compound, symmetry, system, theory, remark, result
β-Si₃N₄(0001) with 6.0 NH₂/nm² and 6.0 NH/nm², -, "band of the antisymmetric Si-N stretch of NH2 bonded to two Si (mixed with the bend of NH bonded to two Si; 2 modes per cell) at the reacting site after the step N-MoF5* + N2H4 → N-MoF4(NHNH2)* + HF (earlier: MoF6 binds at N-H and loses F as HF; one surface proton had also moved), 1.5 nm² supercell", r²SCAN+rVV10, "such values missed their lab check in r2SCAN+rVV10; the product may have lower forms; less sure, as it couples to atoms that were held", ω_harm (intensity-weighted mean) 735 cm⁻¹; harmonic wavenumber after deuteration (H → D) 621 cm⁻¹
gallium(III) nitride, -, "Cd_Ga–S_N pair, charge 0, Cs symmetry, local vibrational mode: the 3rd highest of 3, mainly a stretch of Cd-S, in a phonon gap", RPBE at r²SCAN's lattice, "its lab check passed, but had no case like this", harmonic vibrational frequency 371 cm⁻¹
carbon, Fd3̄m, "Mg_C–Hᵢ pair, charge -1, Cs symmetry, local vibrational mode: the highest of 4, mainly a stretch of C-H", RPBE at r²SCAN's lattice, "may depend on the cell's size and k-points; rough, as the stretch pulls hard on its neighbours", harmonic vibrational frequency 3509 cm⁻¹
amorphous HfO₂ surface model (OH coverage = 6.7 nm⁻²), -, "band of the O-H stretch of OH bonded to two Hf (the higher in wavenumber of 2 such; one mode per cell) at the reacting site after the step O-HfCl3* + H2O → O-HfCl2(OH)* + HCl (earlier: HfCl4 binds at O-H and loses Cl as HCl), 1.2 nm² supercell", DFT-PBEsol, "such values missed their lab check in r2SCAN+rVV10; one small patch, and a learned potential made the glass; the product may have lower forms", harmonic frequency 3748 cm⁻¹
amorphous SiO₂ surface model (OH coverage = 4.1 nm⁻²), -, "band of the scissor of CH2 bonded to C and O (mixed with the antisymmetric deformation of CH3 bonded to C; one mode per cell) at the reacting site after the step O-H* + SiMe3(OEt) → O-SiMe2(OEt)* + CH4, 1.5 nm² supercell", r²SCAN+rVV10, "such values missed their lab check in r2SCAN+rVV10; one small patch, and a learned potential made the glass; the product may have lower forms", harmonic frequency 1502 cm⁻¹; harmonic wavenumber after deuteration (H → D) 1108 cm⁻¹
bixbyite indium sesquioxide, -, "N_O–Ti_In pair, charge +3, C1 symmetry, local vibrational mode: the highest of 2 found about its light atoms, mainly a stretch of O-N", HSE06 at r²SCAN's lattice, "its lab check passed, but had no case like this", harmonic vibrational frequency 1166 cm⁻¹
4H-carborundum, P6₃mc, "N_C–Nᵢ pair, 4H polytype, charge +1, Cs symmetry, local vibrational mode: the 3rd highest of 5, mostly of atoms other than the defect's N and N", RPBE at r²SCAN's lattice, -, harmonic vibrational frequency 1018 cm⁻¹
hydroxylated hexagonal La₂O₃(0001) with 10.0 × 10¹⁴ OH per cm², -, "band of the Hf-O stretch of O bonded to Hf and three La (mixed with the La-O stretch of O bonded to Hf and three La; one mode per cell) at the reacting site before the step O-H* + O-HfCl3* → (O)2HfCl2* + HCl (earlier: HfCl4 binds at O-H and loses Cl as HCl), 1.2 nm² supercell", r²SCAN+rVV10, such values missed their lab check in r2SCAN+rVV10; one of several forms of this termination, harmonic frequency 650 cm⁻¹; harmonic wavenumber after deuteration (H → D) 666 cm⁻¹